{"compound": "EuThPd2", "space_group": "P21/m", "method": "r2SCAN", "magnitude of CQ(Th) [MHz]": 754, "maximum thorium nuclear quadrupole resonance (NQR) frequency [MHz]": 213}
{"compound": "SrIn12Bi6", "space_group": "R-3", "method": "r2SCAN+rVV10", "magnitude of CQ(Bi) [MHz]": 268, "maximum bismuth nuclear quadrupole resonance (NQR) frequency [MHz]": 43.9}
{"compound": "MnAl2Si", "space_group": "P63/mmc", "method": "r2SCAN", "magnitude of CQ(Al) [MHz]": 2.45, "maximum aluminum nuclear quadrupole resonance (NQR) frequency [MHz]": 0.736, "electric field gradient Vzz at Si [×10²¹ V/m²]": 7.24, "ηQ(Si)": 0.03}
{"compound": "KVO2(IO3)2", "space_group": "P21/c", "method": "r2SCAN", "magnitude of CQ(V) [MHz]": 6.63, "maximum vanadium nuclear quadrupole resonance (NQR) frequency [MHz]": 1.27}
{"compound": "CaTi2Bi2O", "space_group": "P4/mmm", "method": "r2SCAN", "magnitude of CQ(Ti) [MHz]": 47.6, "maximum titanium nuclear quadrupole resonance (NQR) frequency [MHz]": 10.1, "electric field gradient Vzz at Bi [×10²¹ V/m²]": -10.3, "ηQ(Bi)": 0.83, "magnitude of CQ(Bi) [MHz]": 105, "maximum bismuth nuclear quadrupole resonance (NQR) frequency [MHz]": 16.5}
{"compound": "Zr2MnGa8", "space_group": "P4/mmm", "method": "r2SCAN", "magnitude of CQ(Mn) [MHz]": 16.3, "maximum manganese nuclear quadrupole resonance (NQR) frequency [MHz]": 4.89}
{"compound": "Nb4GaAl", "space_group": "P4/mcc", "method": "r2SCAN", "magnitude of CQ(Ga) [MHz]": 27.3, "maximum gallium nuclear quadrupole resonance (NQR) frequency [MHz]": 13.6, "electric field gradient Vzz at Al [×10²¹ V/m²]": 1.40, "ηQ(Al)": 0.00, "magnitude of CQ(Al) [MHz]": 4.96, "maximum aluminum nuclear quadrupole resonance (NQR) frequency [MHz]": 1.49}
{"compound": "CaIr2ZnSi", "space_group": "P4/nmm", "method": "r2SCAN", "magnitude of CQ(Zn) [MHz]": 2.27, "maximum zinc nuclear quadrupole resonance (NQR) frequency [MHz]": 0.682, "electric field gradient Vzz at Si [×10²¹ V/m²]": -2.57, "ηQ(Si)": 0.00}
{"compound": "Ti6Ga2N", "space_group": "I4/mmm", "method": "r2SCAN", "magnitude of CQ(N) [MHz]": 0.051, "maximum nitrogen nuclear quadrupole resonance (NQR) frequency [MHz]": 0.038}
{"compound": "BaLaNi2Sb2", "space_group": "P-3m1", "method": "r2SCAN+rVV10", "magnitude of CQ(La) [MHz]": 14.7, "maximum lanthanum nuclear quadrupole resonance (NQR) frequency [MHz]": 3.14, "electric field gradient Vzz at Ni [×10²¹ V/m²]": 1.86, "ηQ(Ni)": 0.00, "magnitude of CQ(Ni) [MHz]": 7.30, "maximum nickel nuclear quadrupole resonance (NQR) frequency [MHz]": 3.65}